Calculated properties

- SnO2 in P-3m1: r²SCAN+D3(BJ) (remark: doubtful: it includes the strain energy of another functional's geometry) formation energy from the elements -1.71 eV/atom [measured: SnO2 (rutile, P42/mnm): formation enthalpy = -138.8 kcal/mol]